Simulation summary

crystal & symmetry & system & theory & remark & computed band gap [eV] \\
\hline
SbS$_{2}$ & #12 & -3% biaxial strain in the (001) plane & HSE06+D3(BJ) & - & 1.81 \\
NiPtAg4Cu10 & Pm & +3% uniaxial strain along [001], other dimensions held & r2SCAN+SOC & - & 0.00 \\
MgIn$_{2}$ZrN$_{4}$ & #25 & - & vdW-DF3-opt1 & - & 0.23 \\
Sc$_{2}$BiSbTe$_{6}$ & #8 & - & DD-RSH-CAM & - & 1.02 \\
Sn$_{2}$CrTe$_{2}$F$_{2}$ & #115 & +4.5% biaxial strain in the (001) plane & DFT-HSE06 & not the ground state & 0.00 \\
C$_{7}$H$_{9}$NO$_{2}$Se & #1 & +2.4% uniaxial strain along [001], other dimensions held & HSE06+D3 & doubtful: a control may not isolate what it is meant to, or may not be quite as described & 5.22 \\
LaNiSb & #194 & +3.6% biaxial strain in the (10-10) plane & DFT-HSE06 & - & 0.00 \\
CsMg$_{2}$Pb$_{2}$As$_{3}$ & #47 & - & rMGGAC & - & 0.00 \\
Rb2TiWN4 & I-4 & on the lattice of K2TiWN4 & DFT-HSE06 & - & 2.86 \\
KNa$_{2}$YCl$_{6}$ & #146 & -3% biaxial strain in the (0001) plane & DFT-PBEsol & - & 5.28 \\
Co2NiGa & P4/mmm & - & HSEsol & - & 0.00 \\
YPd$_{2}$Bi & #123 & P4/mmm order with 33% unlike pairs & DFT-r2SCAN & - & 0.00 \\
ordered BaAl$_{1.5}$In$_{0.5}$O$_{4}$ & #143 & - & revTPSS & - & 3.15 \\
ordered Ge$_{0.2}$Sn$_{0.8}$S$_{0.4}$Te$_{0.6}$ & #139 & - & DFT-HSE06 & - & 0.00 \\
BaNiBi$_{2}$ & #63 & - & DFT-PBEsol & - & 0.00 \\
CaCu & #221 & on the lattice of CaZn & DFT-HSE06 & - & 0.00 \\
Mg2Hg3Zn2Te7 & R3m & -2.25% biaxial strain in the (10-10) plane, other dimensions held & DFT-r2SCAN & - & 0.60 \\
ordered Zn$_{0.25}$Cd$_{0.75}$Se$_{0.25}$Te$_{0.75}$ & #38 & - & r2SCANh & - & 1.56 \\
YNiAl4Sn2 & R-3m & - & DFT-r2SCAN & - & 0.00 \\
ordered Zn$_{0.25}$Hg$_{0.75}$S$_{0.25}$Te$_{0.75}$ & #25 & - & DFT-HSE06 & - & 0.15 \\
La$_{2}$CdPtO$_{6}$ & #148 & -2.4% uniaxial strain along [1-100] & DFT-PBEsol & - & 1.70 \\
ordered Hf$_{0.5}$Ti$_{0.5}$Zr$_{2}$Si$_{2}$ & #83 & +1% biaxial strain in the (001) plane & DFT-HSE06 & - & 0.00 \\
MgV2O5 & Cmcm & +2.4% uniaxial strain along [001], other dimensions held & DFT-PBEsol & - & 0.51 \\
CS14 & R-3m & at 6 GPa & r2SCAN+D3(BJ) & - & 2.33 \\